formula	system	method	remark	result
(0001)-oriented α-Al$_{2}$O$_{3}$ with its surface hydroxylated to 15.3 bridging OH per nm²	Al atom (bonded to 3 C, and to O of the surface) of intact adsorbed AlMe3, adsorbate coverage of 0.73 per nm²	r²SCAN ΔSCF on r²SCAN+rVV10 geometries	its lab check passed, but had no case like this	Al 2p3/2 chemical shift referenced to the substrate's own Al 2p3/2 line -0.64 eV; initial-state part of BE(Al 2p3/2) − BE(substrate Al 2p3/2) -0.74 eV; final-state term of ΔE$_{B}$(Al 2p3/2) relative to the substrate peak 0.10 eV
clean RuAl(110) slab	surface Al atom (bonded to 6 Ru and 3 Al, and to 2 C of the adsorbate; 0.3 Å below the adsorbate-free surface's top heavy atom) beside reacted thiophene (rearranged), adsorbate coverage of 1.00 per nm²	r²SCAN ΔSCF on r²SCAN+rVV10 geometries	its lab check passed, but had no case like this; other products may be lower	Al 2p3/2 chemical shift referenced to the substrate's own Al 2p3/2 line 0.37 eV; initial-state part of BE(Al 2p3/2) − BE(substrate Al 2p3/2) 0.33 eV; final-state term of ΔE$_{B}$(Al 2p3/2) relative to the substrate peak 0.04 eV
AlN(0001) with 0.75 F per top-layer Al atom	Al atom (in AlCl2; bonded to 2 Cl, and to 2 F of the surface) of reacted AlCl3 (split into AlCl2 (on Al and F) and Cl (on Al)), adsorbate coverage of 1.00 per nm²	PBEsol ΔSCF on r²SCAN+rVV10 geometries	its lab check passed, but had no case like this; the slab has an unscreened polarization field; the slab's own field lowers the top's lines by roughly 0.55 eV against the substrate's; other products may be lower	Al 2p3/2 chemical shift referenced to the substrate's own Al 2p3/2 line 2.40 eV
bare NiAl(110)	Al atom (bonded to 3 C, and to 2 Ni and Al of the surface) of intact adsorbed AlMe3, coverage 1.08 per nm²	r²SCAN ΔSCF on r²SCAN+rVV10 geometries	its lab check passed, but had no case like this	Al 2p3/2 chemical shift referenced to the substrate's own Al 2p3/2 line -0.07 eV; initial-state part of BE(Al 2p3/2) − BE(substrate Al 2p3/2) -0.68 eV; final-state term of ΔE$_{B}$(Al 2p3/2) relative to the substrate peak 0.61 eV